Calculated properties

[B3LYP-D4/C-PCM with no outer waters] aqueous [Zn(C2H3N3)2(H2O)4]²⁺, octahedral, singlet, ligand bound by 2 ring N, protonated at ring N ×2; ligand, in any protonation state: 1,2,4-triazole: bond length from Zn to the ligand's ring N = 2.110 Å, bond length from Zn to water = 2.170 Å
[B3LYP-D4/C-PCM with no outer waters] aqueous [Zn(C2H2N3)(H2O)5]⁺, octahedral, singlet, ligand bound by 1 ring N; ligand, in any protonation state: 1,2,4-triazole: bond length from Zn to the ligand's ring N = 2.038 Å, shortest bond length from Zn to water = 2.144 Å, longest bond length from Zn to water = 2.195 Å